First-principles data

## NaSc3HgSbAs3 in R3m
vdW-DF-C09 results
calculated VBM–CBM gap: 0.33 eV

## YCo3B2 in P6/mmm, neutral yttrium vacancy, 36-atom cell, from the pure elements
SCAN results
remark: doubtful: it includes the strain energy of another functional's geometry
E_form: 4.39 eV

## Na2HgO2(110) in I4/mmm, 7.4 Å film
HSE06@PBE results
calculated VBM–CBM gap: 3.41 eV

## ordered In0.5Al0.5Sb in P3m1, neutral aluminum-on-antimony antisite (next to 1 Al and 3 In), 36-atom cell
PBEsol results
calculated widest band gap in the vicinity of the Fermi level: 0.232 eV
calculated energy gap between occupied and unoccupied states: 0.000 eV

## SnSi2Ge3(010) in Imm2, 18.2 Å film, hydrogen-capped
PBEsol results
conduction band minimum below the vacuum level: 3.72 eV

## LiFeP in P4/nmm, As substituting for P, 1 in 8
SevenNet-l3i5 (machine-learned potential) results
substitutional energy: 0.72 eV

## AlSb, (110) film, about 9 Å thick, with As for the outermost Sb
SCAN results
conduction band minimum below the vacuum level: 4.09 eV

## HfTi2N3 in P-3m1, neutral boron interstitial, 24-atom cell
PBE results
maximum host-atom displacement: 0.460 Å